Simulation summary

r2SCAN gives AgPtScY (P4mm) a minimum scandium–platinum bond distance d_min of 2.83 Å, a minimum scandium–silver bond distance d_min of 2.95 Å and a minimum yttrium–platinum bond distance d_min of 3.03 Å.

r2SCAN+rVV10 predicts that La5PTe4 (I4/mmm) has an interband part of Im ε(ω) at a photon energy of 0.5 eV of 18, an interband part of Im ε(ω) at a photon energy of 0.75 eV of 16, an interband part of Im ε(ω) at a photon energy of 1 eV of 6.6, an interband part of Im ε(ω) at a photon energy of 1.25 eV of 3.3, an interband part of Im ε(ω) at a photon energy of 1.5 eV of 2.4 and an interband part of Im ε(ω) at a photon energy of 2 eV of 2.7.

r2SCAN+U shifted to the HSE06 gap gives RbPb2UBr8 (P2/m) a calculated absorption threshold measured from the band-gap energy of 0.23 eV, an energy at which direct absorption first reaches 10 per micrometre of 4.69 eV, an optical absorption coefficient for vertical transitions at a wavelength of 589 nm of 0.00 per μm and a maximum theoretical PV efficiency for a 0.5-micrometer-thick absorber (direct absorption only) of 15.1 %.

r2SCAN + spin-orbit coupling predicts that Cl6Hg2Mg (P-1) has a spin splitting ΔEVB of 0.00 meV, a coefficient α of the SOC-induced valence-band spin splitting of 0.00 eV Å, a conduction-band spin splitting Δc of 0.00 meV and a k-linear conduction-band spin-splitting coefficient of 0.00 eV Å.

HSE06 gives monoclinic La2MnNiO6 a calculated minimum direct band gap of 3.34 eV.

r2SCAN gives AuMnPt2 (P4/mmm) a Js of 0.84 T and an electron spin polarisation at εF of 3 %.

r2SCAN+rVV10 predicts that CaCl8Cs3Rb3 (R-3m) has a cesium electric field gradient (Vzz) of -7.37 ×10²¹ V/m², an EFG asymmetry parameter η at the Cs site of 0.72, a magnitude of the Cs quadrupole coupling constant of 0.611 MHz, a highest Cs NQR frequency of 0.124 MHz, a rubidium electric field gradient (Vzz) of 3.32 ×10²¹ V/m² and an EFG asymmetry parameter η at the Rb site of 0.52.

r2SCAN predicts that FeN2Zr4 (Cmcm) has a magnetic moment per atom of 0.00 μ_B/atom.

r2SCAN+rVV10 gives Ba3BiSb (P21/c) an electron density-of-states effective mass of 0.25 m_0, an electron effective density of states (Nc) at room temperature of 3.1e+18 cm⁻³, a CB1–CB2 separation of 0.20 eV, a mh* of 2.0 m_0, a hole DOS mass mdh of 3.6 m_0 and a NV (300 K) of 1.7e+20 cm⁻³.

r2SCAN predicts that HoO7Si2Tb (C2) has an electron density-of-states effective mass of 0.52 m_0, an electron effective density of states (Nc) at room temperature of 9.5e+18 cm⁻³, a CB1–CB2 separation of 1.04 eV, a mh* of 3.1 m_0, a hole DOS mass mdh of 4.1 m_0 and a NV (300 K) of 2.1e+20 cm⁻³.

r2SCAN gives IrLaSn2 (Cmcm) a 5d-projected electron count per La site in the occupied bands of 2.2, a centroid of the occupied La 5d PDOS (EF = 0) of -2.70 eV, a 4f-projected electron count per La site in the occupied bands of 0.2, a centroid of the occupied La 4f PDOS (EF = 0) of -1.90 eV, a 5d-projected electron count per Ir site in the occupied bands of 8.1 and a centroid of the occupied Ir 5d PDOS (EF = 0) of -2.76 eV.

r2SCAN predicts that HfNi4Zn (F-43m) has an average partial charge on hafnium by Bader partitioning of 1.68 e, an average partial charge on nickel by Bader partitioning of -0.46 e and an average partial charge on zinc by Bader partitioning of 0.15 e.

r2SCAN+rVV10 gives BaAg4Br6 (I-42m) a 4d-projected electron count per Ag site in the occupied bands of 9.9, a DOS-weighted average of E − E_VBM over occupied Ag 4d states of -2.43 eV, a 5p-projected electron count per Ba site in the occupied bands of 6.0, a DOS-weighted average of E − E_VBM over occupied Ba 5p states of -12.33 eV, a 4p-projected electron count per Br site in the occupied bands of 5.6 and a DOS-weighted average of E − E_VBM over occupied Br 4p states of -2.43 eV.

HSE06 predicts that AgCdGaTe3 (Cm) has a calculated energy gap of 0.75 eV.

r2SCAN predicts that CaS4Y2 (Pnma) has an elastic constant C11 of 108 GPa, an elastic constant C12 of 38.6 GPa, an elastic constant C13 of 50.1 GPa, an elastic constant C22 of 142 GPa, an elastic constant C23 of 31.8 GPa and an elastic constant C33 of 108 GPa.

r2SCAN gives Ca2Rh5Si4 (Fmmm) a DOS(EF) of 0.44 per eV per atom.

r2SCAN predicts that AgAl3Mg (P21/m) has an elastic constant C44 of 33.1 GPa, an elastic constant C55 of 35.1 GPa, an elastic constant C66 of 33.5 GPa, an elastic constant C15 of -10.7 GPa, an elastic constant C25 of 0.4 GPa and an elastic constant C35 of -4.7 GPa.

r2SCAN+rVV10 predicts that BNa2RbS3 (Pmmn) has a minimum boron–sulfur bond distance d_min of 1.81 Å, a minimum sodium–sulfur bond distance d_min of 2.74 Å and a minimum rubidium–sulfur bond distance d_min of 3.45 Å.

HSE06 gives Cl3DyTb (C2/m) (remark: 4f levels left out) a calculated energy gap of 1.25 eV.

r2SCAN predicts that Hf4NiSi (I422) has a minimum nickel–silicon bond distance d_min of 2.66 Å and a minimum hafnium–nickel bond distance d_min of 2.75 Å.

r2SCAN+rVV10 gives Cs2RbSb2Sn (Ibam) a volume-normalised absorption cross-section of a small spherical particle in water over 400–700 nm of 12 μm²/μm³ and a volume-normalised absorption cross-section of a small spherical particle in water over 700–1350 nm of 4.4 μm²/μm³.

r2SCAN predicts that CdGaO5Ta (C2/c) has a minimum gallium–oxygen bond distance d_min of 1.82 Å, a minimum tantalum–oxygen bond distance d_min of 1.96 Å and a minimum cadmium–oxygen bond distance d_min of 2.24 Å.

r2SCAN gives AsSc6Se2Te3 (C2/m) a minimum scandium–arsenic bond distance d_min of 2.65 Å, a minimum scandium–selenium bond distance d_min of 2.73 Å and a minimum scandium–tellurium bond distance d_min of 2.97 Å.

r2SCAN predicts that Y2Pt6Ge (P-3m1) has an average partial charge on yttrium by Bader partitioning of 1.88 e, an average partial charge on platinum by Bader partitioning of -0.74 e and an average partial charge on germanium by Bader partitioning of 0.69 e.